formula & system & method & remark & segregation energy from substitutional solution in bulk copper (negative when the solute is bound) [eV] \\
\hline
Te at the Σ5 (210)[001] symmetric tilt grain boundary in fcc Cu & substituting on the most open Cu site, one solute atom per 0.86 nm² & DFT-r2SCAN & this method missed its lab check & -1.08 \\